[ωB97M-V/SMD//B3LYP-D4] the aqueous cleavage of the Si-O bond of SiF3-OSi(NH2)3 (a cluster model of silicon oxynitride) by OH⁻, 3 further explicit waters, etchant at 1 mol/L, associative path (remark: this method missed its lab check; no saddle was found, so a constrained structure stands in for it): electronic energy of TS1 (Si–O bond formation) relative to the isolated reactants = -28.3 kJ mol⁻¹
[ωB97M-V/SMD//B3LYP-D4] aqueous cleavage of the Si-Si bond of Si(OH)-Si at a corner of a ten-atom cage cut from silicon and capped with H, as on a (111) face (a cluster model of silicon) by water, associative reaction in pure water with 3 more waters included explicitly (remark: this method missed its lab check; the vibrations don't confirm a saddle): electronic energy of the first transition structure (Si–O formation accompanied by H transfer) measured from the reactants at infinite separation = 48.1 kJ mol⁻¹, electronic energy change from the separated reactants to the second transition state, in which the Si–Si bond is cleaved = 53.3 kJ mol⁻¹